DFT results

PBEsol+D3(BJ) gives CdAl4SbAsP2Se [Pm] (remark: doubtful: it includes the strain energy of another functional's geometry) an energy of mixing from CdAl4SbAs3Se and CdAl4SbP3Se in the Pm structure of -0.005 meV/atom.
rev-vdW-DF2 gives Sr7PbO8 [Fm-3m] an electron effective mass of 0.61 electron masses.